| formula | space group | system | method | remark | result |
|---|---|---|---|---|---|
| wurtzite Al0.75Sc0.25N with P on 4.17% of the anion sites | - | stress-free, one quasi-random Al36Sc12P2N46 cell, single domain | r2SCAN+rVV10 | not checked against measurements | second-order elastic constant C11 318 GPa; second-order elastic constant C12 146 GPa; second-order elastic constant C13 119 GPa; second-order elastic constant C33 263 GPa; second-order elastic constant C44 99 GPa |
| t-phase Hf0.5Zr0.5O2 (P42/nmc) with 18.8% Lu (cation-site basis) and 4.69% compensating O vacancies (O-site basis) | - | zero stress, one Hf13Zr13Lu6O61 special quasirandom structure (SQS) | r2SCAN+rVV10 | not checked against measurements; nearer to cubic than to tetragonal | calculated band gap (counting any defect levels) 4.2 eV |
| B1 MgO | - | chromium replacing magnesium, lowest-energy configuration for each charge state | DFT-HSE06 | the supercell may bias an open shell's anisotropy; not checked against measurements | ∂E^f/∂ε_biax, (001) plane, tensile ε > 0, q = +1, EF = VBM 14 meV/%; ∂E_form/∂ε for [110] uniaxial loading with free lateral relaxation, tensile strain positive, charge +1, Fermi energy at the VBM 7 meV/% |
| amorphous SiO2 with a surface OH density of 4.1 nm⁻² | - | surface O atom (bonded to H and Si, and to Hf of the adsorbate; donating an H bond to O; 1.2 Å below the adsorbate-free surface's top heavy atom; one of 2 alike) beside intact adsorbed HfBr4, surface coverage 0.69 nm⁻² | r2SCAN on r2SCAN+rVV10 geometries | one small patch, and a learned potential made the glass; the surface is metastable, as it has a lower form | Bader charge on O in the ground state -1.48 e; Bader charge on O in the core-hole state, including the charge of the hole -0.90 e |
| adsorbed MoO2Cl2 on Si(111):H with every surface Si site bearing one H | - | non-dissociative adsorption, θ = 0.87 nm⁻² | r2SCAN+rVV10 | at best metastable, as a reacted form is lower in r2SCAN+rVV10 | d_min(Mo_ads···H_surf), nonbonded 2.69 Å; maximum adsorption-induced Mo–O bond length change 0.005 Å; maximum adsorption-induced Mo–Cl bond length change 0.005 Å |
| Ir | Fm-3m | interstitial S, most stable site, S next to 6 Ir, S taken from H2S with release of H2 | RPBE on rescaled r2SCAN geometries | not checked against measurements; the small cell strains the interstitial, raising its energy | solution energy without ZPE correction 5.10 eV; zero-point-corrected dissolution energy (zero-point term from r²SCAN) 5.06 eV |
| MoF5 adsorbed on Mo(111) | - | - | RPBE//rev-vdW-DF2 | the same calculation in rev-vdW-DF2 missed its lab check on binding energies; some starts fell apart, so it may be short-lived | harmonic free energy of adsorption at 10 Pa and 200 °C -1.97 eV; harmonic free energy of adsorption at 10 Pa and 300 °C -1.66 eV; harmonic free energy of adsorption at 10 Pa and 400 °C -1.37 eV |
| gas-phase reaction BiEt2 → BiEt + Et | - | - | a collision-limit estimate on ωB97M(2)//PBE0-D3(BJ) | not checked against measurements | upper limit of log10 k∞ (k∞ in s⁻¹) at 200 °C 1.9; upper limit of log10 k∞ (k∞ in s⁻¹) at 300 °C 5.0; upper limit of log10 k∞ (k∞ in s⁻¹) at 400 °C 7.1 |
| amorphous Si3N4 with 4.3 NH2 and 4.3 NH per nm² | - | reaction Ru(tmm)(CO)3 → Ru(tmm)(CO)2* + CO (Ru(tmm)(CO)3 = tricarbonyl(trimethylenemethane)ruthenium) at a full inhibitor layer of butyltrihydroxysilane (bound by Si(nBu)(OH)3 + NH2* → SiC4H11O3* + NH3; 3.4 per nm²), less one molecule per cell,, 1.16 nm² cell | optB88-vdW//r2SCAN+rVV10 | not checked against measurements; its edge-sharing tetrahedra may be unusually reactive; one patch of a glass that a learned potential made; the reference layer relaxed to a lower form; the slab has a lower form | ΔE‡ relative to the separated reactants 1.23 eV; transition-state energy relative to the adsorbed state 2.18 eV; TS energy on the inhibited surface relative to that on the uninhibited surface, each at its best site 0.52 eV; energy change of reaction from isolated reactants to adsorbed products 0.89 eV; reaction energy to the fully separated products, referenced to the separated reactants 0.90 eV |
| the gas-phase dissociative ionization e⁻ + PbBr3 → PbBr2⁺ + Br + 2 e⁻ | - | - | B2GP-PLYP-D3(BJ)//ωB97X-D3(BJ) | not checked against measurements | 0 K thermochemical limit for the reaction 10.13 eV |
| amorphous In-Ga-Zn-O (In:Ga:Zn = 1:1:4) | - | O atom (bonded to 1 In, 1 Ga and 1 Zn; 3.84 Å from the defect) at an O vacancy (charge 0; the missing O was bonded to 1 Ga and 2 Zn; nearest metals Ga at 1.5 Å, Zn at 1.7 Å, Zn at 1.7 Å, Zn at 3.4 Å and Zn at 3.4 Å) | DFT-r2SCAN | such values missed their lab check; a learned potential made the glass | ¹⁷O quadrupolar coupling constant C_Q 5.05 MHz; EFG tensor asymmetry 0.41 |
| orthorhombic Ni1 Si1 | Pnma | free-standing 1.28 nm thick (100) film, 20 atomic layers thick, Si surface and Ni subsurface layers 0.87 Å apart on each side before relaxation, [010] transport at 300 K, resolved by projection onto atom-centered spheres | DFT-r2SCAN | - | layer-resolved ballistic conductance fraction (layer 1 from the top, Si plane) 2.9 %; layer-resolved ballistic conductance fraction (layer 2 from the top, Ni plane) 11.8 %; layer-resolved ballistic conductance fraction (layer 3 from the top, Ni plane) 9.1 %; layer-resolved ballistic conductance fraction (layer 4 from the top, Si plane) 1.9 %; layer-resolved ballistic conductance fraction (layer 5 from the top, Si plane) 2.0 %; layer-resolved ballistic conductance fraction (layer 6 from the top, Ni plane) 6.3 % |
| organosilicate glass (SiCOH) in porous form (methyl:Si = 2:3, cell formula Si27C18O45H54) | - | reaction Si-CH3 + NH3 → Si-NH2 + CH4 of one molecule with one Si-CH3 bond, at a typical Si–C linkage of 1.83 Å, target Si bonded to 3 O and 1 C, leaving C to 3 H and 1 Si, with Si–C–X angles of 110°, 110° and 112° | r2SCAN+rVV10 | barely checked against measurements; the glass is a bond-switching model; probably about 0.2 eV too low, to judge by coupled cluster on molecules | energy of the transition state with respect to the separated reactants (free molecule and glass) 2.01 eV; barrier to reaction from the molecule's energetically most favourable state beside the bond 2.34 eV |
| reaction Pt(CH3)(Cp)* → Pt(CH3)* + (Cp)* on Si-terminated PtSi(011) (axes b < a < c) | - | - | optB88-vdW//rev-vdW-DF2 | the same calculation in rev-vdW-DF2 missed its lab check; the surface itself rearranges | activation energy (Ea) relative to the adsorbed reactant state 0.44 eV |
| oxygen vacancy near the a-Al2O3/a-InGaZnO4 interface | - | mixed Ga/In/Zn coordination (1/2/1), 2.5 Å inside a-InGaZnO4 from interface 2 | DFT-r2SCAN | one site in one model; the glass itself may hold the carrier; a nearby site is lower; a lower state of another sort isn't counted; not converged with the cell's size; a lower structure may be missing; the same calculation in HSE06 missed its lab check | trap energy ET − EV for the +2/0 transition, with respect to the a-InGaZnO4 valence band 1.40 eV |
| an isolated pair of neutral B and Kr atoms | - | lowest electronic state found, relative to the separate atoms | scalar-relativistic r2SCAN | not checked against measurements | interaction energy ΔE_int at 1.5 Å 5.693 eV; interaction energy ΔE_int at 1.6 Å 3.946 eV; interaction energy ΔE_int at 1.8 Å 1.982 eV; interaction energy ΔE_int at 2 Å 1.019 eV; interaction energy ΔE_int at 2.2 Å 0.511 eV; interaction energy ΔE_int at 2.4 Å 0.241 eV |
| gaseous WOCl2 | - | 10 Pa in N2 diluent (100 Pa) | unimolecular rate theory on r2SCAN-D4//PBE0-D3(BJ) | the same calculation in ωB97M-V missed its lab check on main-group rates; a ground state's spin is unsure | upper bound on the total one-step unimolecular decomposition rate constant, as log10(k/s⁻¹), at 100 °C -49.5; upper bound on the total one-step unimolecular decomposition rate constant, as log10(k/s⁻¹), at 200 °C -36.3; upper bound on the total one-step unimolecular decomposition rate constant, as log10(k/s⁻¹), at 300 °C -27.8; upper bound on the total one-step unimolecular decomposition rate constant, as log10(k/s⁻¹), at 400 °C -21.9 |
| hexagonal Co | P63/mmc | randomly placed interstitial C atoms, defect-to-lattice-site ratio 3.1:100, initial spin moments aligned parallel | DFT-PBEsol | - | density of states at the Fermi level 0.85 states/(eV atom) |
| decomposition of adsorbed Ti(NH3)I to adsorbed TiI and adsorbed NH3 on N/Ti-terminated TiN(100) | - | - | harmonic transition-state theory on rev-vdW-DF2 | this method missed its lab check on barriers | log10 of the forward rate constant in s⁻¹ at 200 °C 6.8; log10 of the forward rate constant in s⁻¹ at 300 °C 7.8; log10 of the forward rate constant in s⁻¹ at 400 °C 8.5; 300 °C reverse rate constant per site at unit coverages, log10(k/s⁻¹) 10.9 |
| reaction Mo((CH3)3CN)2* → Mo(CH3C(CH2)(CH3)N)((CH3)3CN)* + H* on Si-terminated Mo3Si(110) | - | - | RPBE//rev-vdW-DF2 | - | activation energy (Ea) relative to the adsorbed reactant state 1.13 eV |
| baddeleyite-type HfO2 | - | magnesium–hydrogen complex (Mg_Hf–H_i), C1 geometry, q = -1 | HSE06 at r2SCAN's lattice | - | H-O bond distance at the defect site 0.986 Å; d(H···O) from the defect H to the closest acceptor it faces 1.737 Å |
| polar orthorhombic (Pca21) ZrO2 with Ba on 3.12% of the cation sites and compensating vacancies on 1.56% of the O sites | - | stress-free cell, one SQS of composition Zr31BaO63, uniform +P to -P reversal, polar ↔ spacer layers | DFT (LDA) | not checked against measurements | polarisation switching barrier 48.1 meV per formula unit; energy of the polarization-reversed state with respect to the starting state, for a fixed dopant arrangement 29.6 meV per formula unit; half the switched polarization along c 51.0 μC cm⁻² |
| the Σ9 (110) twist grain boundary in bcc Ta | - | - | DFT-r2SCAN | not checked against measurements; the cut leaves faces that lie above the crystal's plain ones | interfacial work of separation 4.86 J/m² |
| gas-phase reaction TiOI2⁻ → TiOI + I⁻ | - | - | ωB97M-V//ωB97X-D3(BJ) | not checked against measurements; unsure, as CCSD(T) disagrees | reaction energy for dissociation at 0 K 2.81 eV |